rev-vdW-DF2//r²SCAN+rVV10 predicts that a neutral S atom on Si's site in clean Si(001)-2×1, with its top layer of Ge (2.36 nm² cell) (remark: r2SCAN+rVV10 missed its lab check; may include the trapping of the dopant's carrier) has a segregation energy from the ninth atomic layer to the second atomic layer (negative if favourable) of -1.49 eV, a segregation energy from the ninth atomic layer to the third atomic layer (between the dimer rows) (negative if favourable) of -0.28 eV, a segregation energy from the ninth atomic layer to the third atomic layer (under a dimer row) (negative if favourable) of -0.92 eV and a segregation energy from the ninth atomic layer to the fourth atomic layer (between the dimer rows) (negative if favourable) of -0.23 eV.
hybrid DFT (HSE06) gives Sr-doped monoclinic HfO$_2$ (P21/c) with 3.12% of cation sites doped, charge-compensating O vacancies on 1.56% of O sites and uncompensated O vacancies on a further 1.56% (fully relaxed, single Hf$_{31}$SrO$_{62}$ SQS) (remark: not checked against measurements) a calculated band gap (counting any defect levels) of 2.1 eV.
HSE06 (relaxed in HSE06) gives oxygen interstitial (O_i) in amorphous Ga-Zn oxide with Ga:Zn = 1:1 (average over sites) (remark: a learned potential made the glass; not checked against measurements, and a related check on crystals missed) a transition level below conduction band (0/-1) of 1.15 eV, a transition level below conduction band (-1/-2) of 1.77 eV, a transition level above valence band (0/-2) of 1.50 eV, a transition level above valence band (0/-1) of 1.81 eV and a transition level above valence band (-1/-2) of 1.19 eV.
hybrid DFT (HSE06) gives Hf on Si's site next to Mg on Si's site in beta-Si3N4 in P63/m (charge -1, spin 1/2, about Cs symmetry, nucleus: Mg with 4 N at 1.90 to 2.01 Å, part of the defect, 2.01 Å from the atom with the most spin) (remark: the sign means little, as η is near 1) a quadrupole coupling eQVzz/h of ²⁵Mg of 13.7 MHz and a field-gradient asymmetry η of 0.98.
r²SCAN molecular dynamics gives the recoil ejection of SiHCl from the surface of (2×1)-reconstructed Si(100) surface with one H per dimer atom, to which 2.5 HCl per nm² are then added (single trajectory, recoil energy 7.115 eV, whole SiHCl group kicked along the outward surface normal, 2 Si–Si bonds to the surface, group's Si atom 3.12 Å below the topmost atom, 1.18 nm² cell, 0 K) a force pulling the SiHCl back (at 12.81 fs) of 3.09 eV/Å, a force pulling the SiHCl back (at 25.02 fs) of 3.61 eV/Å, a force pulling the SiHCl back (at 40.3 fs) of 3.53 eV/Å, a force pulling the SiHCl back (at 60.1 fs) of 2.60 eV/Å, a force pulling the SiHCl back (at 97.5 fs) of 0.25 eV/Å and a force pulling the SiHCl back (at 143.7 fs) of 0.03 eV/Å.
PBEsol on r²SCAN+rVV10 geometries predicts that a w-Al$_{0.86}$B$_{0.14}$N(0001) parallel-plate capacitor (WSi$_2$(110) plates, shorted, V = 0) (8 cation planes thick, ordered alloy with zigzag chains of the rarer cation, tetragonal WSi2 strained to fit the film, single domain) (remark: the same calculation in HSE06 missed its lab check; an interface reacted) has an electron barrier (interface that the polarization points away from) of 2.57 eV, an electron barrier (interface that the polarization points toward) of 2.12 eV, a hole barrier (interface that the polarization points away from) of 1.81 eV and a hole barrier (interface that the polarization points toward) of 2.27 eV.
DFT (r2SCAN) gives an additional germanium atom in the amorphous ZrO$_2$ matrix (q = 0, average of the lowest-energy sites of the cells) (remark: this method missed its lab check; a learned potential made the glass; charge or spin leaves the guest in some cells) a distance from Ge to its nearest atom of 1.90 Å.
r²SCAN on HSE06 geometries predicts that an O substitutional on N complexed with a C substitutional on N (O$_{\mathrm{N}}$–C$_{\mathrm{N}}$) in h-boron nitride in P6$_3$/mmc, no. 194 (at the measured lattice, charge +1, spin 1/2, about Cs symmetry, nucleus: B with 1 N at 1.40 Å, 1 C at 1.49 Å and 1 O at 1.49 Å, 1.49 Å from the atom with the most spin) has a quadrupole coupling eQVzz/h of ¹¹B of -4.02 MHz and a net spin on the atom (in its Voronoi cell) of 0.051 electrons.
DFT (r2SCAN) predicts that an Al atom (bonded to 4 O at 1.74 to 1.84 Å; 2.0 Å from the defect's centre; 4.0 Å into the amorphous Al2O3 from the electrode's outer plane) at an O vacancy (2.0 Å into the amorphous Al2O3 from the electrode's outer plane) in a stack of amorphous Al$_2$O$_3$ sandwiched between TaN(001) electrodes with 4.8 additional O atoms/nm² (remark: one small model of the interface; the stack has a lower, rebuilt form; includes a wider rearrangement of the stack) has a Bader charge of Al (ground state) of 2.58 e and a gain of electrons on the atom with a core hole (in the bands within about 1 eV of the Fermi level) of 0.05.
r²SCAN+rVV10 in VASP gives the clean GaAs(110) surface with an adsorbed Sn_4 cluster (unreacted with the surface) (remark: this method missed its lab check; the flat form isn't level) an energy of the heaped or upright form less the flat-lying form of 0.10 eV.
hybrid DFT (HSE06) gives V_O near the orthorhombic Hf$_{0.5}$Zr$_{0.5}$O$_2$(100)/amorphous Al$_2$O$_3$ interface (0.8 Å into the orthorhombic Hf0.5Zr0.5O2 from interface 1, at a site bonded to 1 Al + 1 Hf + 1 Zr) (remark: one site in one model; this method missed its lab check; includes rebonding) a vertical level above valence band of orthorhombic Hf0.5Zr0.5O2 (charge +2 to +1) of 5.66 eV, a relaxation energy after the vertical transition (charge +2 to +1) of 1.17 eV, a vertical level above valence band of orthorhombic Hf0.5Zr0.5O2 (charge +1 to +2) of 2.97 eV, a relaxation energy after the vertical transition (charge +1 to +2) of 1.52 eV and a mass-weighted displacement ΔQ between the charge states (+2/+1) of 4.3 amu^½ Å.
r²SCAN on HSE06 geometries predicts that the F interstitial complexed with a Be substitutional on Si (F$_{\mathrm{i}}$–Be$_{\mathrm{Si}}$) in 4H-silicon carbide in P6$_3$mc, no. 186 (4H polytype, charge 0, spin 1/2, on the hexagonal site of Si, about Cs symmetry, nucleus: Si with 4 C at 1.84 to 1.89 Å, 1.84 Å from the atom with the most spin) (remark: the isotropic part lacks core polarization) has an isotropic ²⁹Si hyperfine coupling a of 28.3 MHz and an axial ²⁹Si hyperfine coupling b (A∥ = a + 2b) of 0.94 MHz.
r²SCAN + T-matrix and Boltzmann transport gives an As substitutional on O (As$_{\mathrm{O}}$) in monoclinic hafnium oxide (threefold-coordinated O site, charge state +5, As relaxed off-site into an interstitial–vacancy-like configuration, free-carrier scattering neglected, defect concentration 1×10²⁰ cm⁻³, directionally averaged) (remark: this method missed its lab check on dopants that give free carriers; the defect's scattering is probably a little low; the host's anharmonic force constants fit less well than usual) a reduction of the lattice thermal conductivity at 300 K of 36 % and an added thermal resistivity at 300 K of 42 m K/kW.
HSE06 on r²SCAN geometries predicts that an In atom (with a share of the trapped electrons; neighbours O at 2.12, 2.13, 2.16 and 2.47 Å; nearest metal In at 3.07 Å; 1.64 Å from the defect) at an O vacancy (charge 0; the missing O was bonded to 3 In; nearest metals In at 1.6 Å, In at 2.0 Å, In at 2.1 Å, Zn at 3.6 Å and Zn at 3.6 Å) in amorphous InZnO_x (In/Zn = 2/1) (remark: such values missed their lab check, which had only other elements; a learned potential made the glass; the sign means little, as η is near 1) has a quadrupole coupling C_Q of ¹¹⁵In of -111 MHz and a field-gradient asymmetry η of 0.90.
RPBE gives diffusion of the Mo self-interstitial along the coincidence interface of tetragonal MoSi2(110) with Ti-terminated TiN(111) (matched at 4:9 surface cells, rotated by 0.1°, TiN strained by 0.9% and 0.6%) (remark: the same calculation in r2SCAN missed its lab check; an idealized interface; may depend on the cell's width; the defect's lowest form includes an antisite, and might come apart) a segregation energy from the same defect in bulk MoSi2 (negative if bound) of -2.65 eV.
r²SCAN with a full core hole gives an O atom (neighbours In at 2.06 Å (which has 5 O), In at 2.07 Å (6 O), In at 2.15 Å (6 O)) in amorphous InZnO_x (In/Zn = 5/1) (sample 7, generated by quenching, no defect introduced, smeared by 1 eV, energy axis anchored to the peak position measured for ZnO) (remark: not checked against measurements; a learned potential made the glass) a peak cross-section of the O K-edge absorption (1st of 3 peaks) of 1.20 Mb, a peak cross-section of the O K-edge absorption (2nd of 3 peaks) of 0.71 Mb and a peak cross-section of the O K-edge absorption (3rd of 3 peaks) of 0.61 Mb.
ωB97X-D3(BJ) gives the gas-phase silylation Ir(cod)Cp + SiH4 → Ir(SiH3)(cod) + CpH (cod: 1,5-cyclooctadiene) a transition-state entropy at 298 K and 1 bar (relative to the separated reactants, singlet path, step 2 of 2) of -158.8 J/(mol K) and a zero-point contribution to the transition-state enthalpy (relative to the separated reactants, singlet path, step 2 of 2) of 3.3 kJ/mol.
ωB97M-V/C-PCM//B3LYP-D4 predicts that the aqueous cleavage of the Si-O bond of Si(OH)2F-OH by HO2⁻ (keeping its O-O bond) (3 further explicit waters, etchant at 1 mol/L, associative path) (remark: this method missed its lab check) has a Gibbs energy barrier at 25 °C (largest rise from the reactants or any minimum reached first) of 56.0 kJ/mol and a log10 of the Eyring rate per bond in s⁻¹ (25 °C, 1 mol/L of etchant) of 3.0.
r²SCAN+rVV10 gives a free-standing (0001) film of 6 cation layers cut from wurtzite (P63mc) ZnO (2×2 cell, with 1 × (F⁻ added on the positive face and H⁺ added on the negative face) per 36 Å² cell) (remark: not checked against measurements; unsure, as the film's gap is nearly or fully closed in r2SCAN+rVV10; rough) an energy of a triplet state above the singlet of 2.0 eV.
rev-vdW-DF2 predicts that iron cluster (n = 6) on a monolayer MoTe$_2$ support (lowest-energy structure found, unreacted with the surface) (remark: the same calculation in r2SCAN+rVV10 missed its lab check; an atom lies within the surface; includes the cost of raising sunken adatoms to the surface; a larger cell may hold a lower, longer shape) has a binding energy per atom against isolated adatoms (positive if bound) of -0.62 eV and an energy to detach one atom as an isolated adatom of 0.14 eV.
PBEsol on r²SCAN geometries gives a Hf substitutional on Ru (Hf$_{\mathrm{Ru}}$) in RuTi in Pm$\bar{3}$m, no. 221 (remark: not checked against measurements; may not be converged with the cell's size) a solution energy (against bulk Hf and bulk Ru) of 2.63 eV.
RPBE on r²SCAN geometries predicts that Ti migration by the vacancy mechanism in Mo2C in Pbcn (on Mo's site, paired with a vacancy of Mo, axes a < c < b) (remark: the same calculation in r2SCAN missed its lab check) has an activation energy of diffusion at a fixed vacancy concentration of 2.59 eV.
BEEF-vdW on rev-vdW-DF2 geometries predicts that an ordered monolayer of the phosphonic acid C4H11O3P (R-PO(OH)2 → RPO3H* + ½ H2, R = butyl) on (10$\bar{1}$0) face of bare ruthenium (molecular coverage 4.36 nm⁻², 1 per periodic cell) (remark: this kind of calculation missed its lab check; such changes were mostly too negative) has a change in work function on coating of -1.36 eV.
DD-PBE0 on HSE06 geometries predicts that Y on Ge's site in rutile GeO2 in P42/mnm (charge +1, spin 1, about C2v symmetry, nucleus: Ge with 6 O at 1.83 to 1.98 Å, 1.98 Å from the atom with the most spin, mean of 2 alike) has a quadrupole coupling eQVzz/h of ⁷³Ge of 19.1 MHz and a net spin on the atom (in its Voronoi cell) of -0.008 electrons.